crystal	symmetry	functional	remark	energy of mixing from HgSe and HgS in the P3221 structure [meV/atom]
Hg6 S1 Se5	C2, #5	DFT (r2SCAN)	doubtful: it includes the strain energy of another functional's geometry	2.180
Hg6 S5 Se1	P1, #1	HSE06+D3(BJ)	doubtful: it includes the strain energy of another functional's geometry	3.368